{"formula": "Ga2SbOCl7", "sg": "P21/m", "xc": "r²SCAN+rVV10 shifted to the HSE06 gap", "refractive index n at 20° from [100] (λ = 589 nm)": 1.83, "b-axis refractive index at 589 nm": 1.87, "n (λ = 589 nm, E at 47° to c)": 1.87}
{"formula": "Na3Er3ThTe8", "sg": "R-3m", "xc": "r²SCAN+rVV10 shifted to the HSE06 gap", "ordinary refractive index at 589 nm": 3.22, "RI at 589 nm (along c)": 2.80}
{"formula": "LiCrV(P2O7)2", "sg": "P1", "xc": "r²SCAN+U shifted to the HSE06 gap", "refractive index for 589 nm light polarised at an angle of 40° to the b-axis": 1.77, "n (λ = 589 nm, E at 39° to c)": 1.81, "refractive index n at 44° from [100] (λ = 589 nm)": 1.85}
{"formula": "Cs3Bi2Cl9", "sg": "P-3m1", "xc": "r²SCAN+rVV10 shifted to the HSE06 gap", "ordinary refractive index at 589 nm": 1.98, "RI at 589 nm (along c)": 1.99}
{"formula": "KSrMoF6", "sg": "P-31c", "xc": "r²SCAN+U shifted to the HSE06 gap", "ordinary refractive index at 589 nm": 1.49, "RI at 589 nm (along c)": 1.46}
{"formula": "Ba4CaU3O12", "sg": "C2/m", "xc": "r²SCAN+U shifted to the HSE06 gap", "n (λ = 589 nm, E at 18° to c)": 2.09, "b-axis refractive index at 589 nm": 2.10, "refractive index n at 18° from [100] (λ = 589 nm)": 2.15}
{"formula": "Ag2SiSe3", "sg": "Cmc21", "xc": "r²SCAN+rVV10 shifted to the HSE06 gap", "n (E ∥ a, λ = 589 nm)": 3.04, "b-axis refractive index at 589 nm": 3.03, "RI at 589 nm (along c)": 3.19}
{"formula": "MgCdGe2P4", "sg": "I-4", "xc": "r²SCAN shifted to the HSE06 gap", "ordinary refractive index at 589 nm": 3.46, "RI at 589 nm (along c)": 3.54}
{"formula": "clinopyroxene LiCrGe2O6", "sg": "P21/c", "xc": "r²SCAN+U shifted to the HSE06 gap", "n (λ = 589 nm, E at 15° to c)": 1.85, "refractive index n at 28° from [100] (λ = 589 nm)": 1.86, "b-axis refractive index at 589 nm": 1.87}
{"formula": "Ba5Cd2Sb4O2", "sg": "C2/m", "xc": "r²SCAN+rVV10 shifted to the HSE06 gap", "n (λ = 589 nm, E at 23° to c)": 3.69, "b-axis refractive index at 589 nm": 3.65, "refractive index n at 20° from [100] (λ = 589 nm)": 3.77}
{"formula": "CsUO2(SeO3)Cl", "sg": "P21/c", "xc": "r²SCAN shifted to the HSE06 gap", "RI at 589 nm (along c)": 1.73, "b-axis refractive index at 589 nm": 1.77, "refractive index n at 589 nm for polarisation normal to (100)": 1.81}
{"formula": "Na2CdPdCl6", "sg": "P1", "xc": "r²SCAN+rVV10 shifted to the HSE06 gap", "refractive index n at 58° from [100] (λ = 589 nm)": 1.79, "refractive index for 589 nm light polarised at an angle of 30° to the b-axis": 1.97, "refractive index n at 42° from [100] (λ = 589 nm)": 2.02}